HSE run on theta-Al2O3, Ga_Al-Hf_Al pair, charge 0, spin 1/2, on the Al site with 4 O at a mean 1.77 Å and the Al site with 6 O at a mean 1.93 Å, about C1 symmetry, nucleus: O with 2 Al at 1.76 to 1.80 Å and 1 Ga at 1.87 Å, 3.24 Å from the atom with the most spin (remark: this charge is never the stable one) finished: principal ¹⁷O hyperfine value (smallest in size) = -129 MHz, principal ¹⁷O hyperfine value (middle in size) = -129 MHz, principal ¹⁷O hyperfine value (largest in size) = -177 MHz, core-polarization part of the isotropic ¹⁷O hyperfine coupling = 10.5 MHz
HSE run on monoclinic ZrO2, F_O-N_O pair, charge -1, spin 1/2, on the O site with 4 Zr at a mean 2.21 Å and the O site with 3 Zr at a mean 2.09 Å, about C1 symmetry, nucleus: O with 4 Zr at 2.14 to 2.30 Å, 2.14 Å from the atom with the most spin finished: principal ¹⁷O hyperfine value (smallest in size) = 5.83 MHz, principal ¹⁷O hyperfine value (middle in size) = 7.91 MHz, principal ¹⁷O hyperfine value (largest in size) = -12.4 MHz, core-polarization part of the isotropic ¹⁷O hyperfine coupling = 3.20 MHz
HSE run on baddeleyite-type HfO2, Sn_Hf-N_i pair, charge +2, spin 1/2, about C1 symmetry, nucleus: O with 4 Hf at 2.08 to 2.25 Å, 2.41 Å from the atom with the most spin finished: principal ¹⁷O hyperfine value (smallest in size) = -8.45 MHz, principal ¹⁷O hyperfine value (middle in size) = -8.47 MHz, principal ¹⁷O hyperfine value (largest in size) = -18.6 MHz, core-polarization part of the isotropic ¹⁷O hyperfine coupling = 2.34 MHz